Q: What does rev-vdW-DF2 give for zinc-blende Si0.5Ge0.5?
A: The bulk modulus is 73 GPa.

Q: What does HSE06@PBE give for SnGe5Se2Te4 in Cm (+2% [001] uniaxial strain)?
A: The theoretical band gap is 0.68 eV.